formula & case & method & remark & result \\
\hline
Ru(0001) (clean surface) & reaction Hf(NMe2)4 → Hf(NMe2)3* + NMe2* (Hf(NMe2)4 = tetrakis(dimethylamido)hafnium) at a full inhibitor layer of butyltrihydroxysilane (bound by Si(nBu)(OH)3 → SiC4H11O3* + ½ H2; 5.1 per nm²), 1.57 nm² periodic slab model & r2SCAN+rVV10 & not checked against measurements; a surface atom is drawn up, over an unknown barrier; from a constrained structure, not a true saddle; includes a rearrangement of the surface; the inhibitors move aside, over an unknown barrier & transition-state energy relative to the separated reactants 5.94 eV; energy barrier with respect to the adsorbed state 6.61 eV; shift of the transition-state energy by the inhibitor, inhibited less uninhibited surface, each at its best site 9.13 eV \\
a-HfO$_{2}$ with 6.7 OH groups per nm² after chemisorption of Ru(DMBD)(CO)$_{3}$ as Ru(DMBD)(CO)$_{2}$* with loss of CO & reaction Ru(dmbd)(CO)2* + H2 → Ru(dmbd)(CO)2(H2) (which leaves the surface), 1.19 nm² periodic slab model & r2SCAN+rVV10 & not checked against measurements; one patch of a glass that a learned potential made; the precursor's own reaction is doubtful & energy barrier with respect to the adsorbed state 0.77 eV; reaction energy from the separated reactants to the adsorbed products 0.09 eV; ΔE$_{des}$ (gaseous product) 0.86 eV \\